Computed values

[PBEsol+DMFT] Ca2ReNi2 (C2/m, No. 12): largest paramagnetic-state d-shell local moment at long times = 0.087 Bohr magnetons, largest instantaneous d-shell magnetic moment = 1.001 Bohr magnetons, m*/m_band = 1.171
[PBEsol+DMFT] Mg3NiO4 (Pm-3m), +1.5% uniaxial strain along [110]: largest paramagnetic-state d-shell local moment at long times = 1.876 Bohr magnetons, largest instantaneous d-shell magnetic moment = 1.907 Bohr magnetons
[PBEsol+DMFT] LaRu2Si2N (I4/mmm, No. 139), +1.5% uniaxial strain along [110]: largest paramagnetic-state d-shell local moment at long times = 0.000 Bohr magnetons, largest instantaneous d-shell magnetic moment = 1.418 Bohr magnetons, m*/m_band = 1.092
[PBEsol+DMFT] ZnMoN2 (P63mc, No. 186): largest paramagnetic-state d-shell local moment at long times = 0.082 Bohr magnetons, largest instantaneous d-shell magnetic moment = 1.655 Bohr magnetons